Calculations on Mo(CO)6 adsorbed on a full inhibitor layer of iodoethane (bound by EtI → C2H4* + I* + ½ H2; 2.7 per nm²), less one molecule per cell, on bare W(110) (1.48 nm² cell) with r²SCAN+rVV10 (remark: the reference layer relaxed to a lower form) yield a shortest distance from the molecule's O to the surface's W of 2.21 Å, a height of the precursor's Mo above the undisturbed layer's top heavy atom of 3.0 Å and a net Bader charge of the adsorbed molecule of -0.21 e.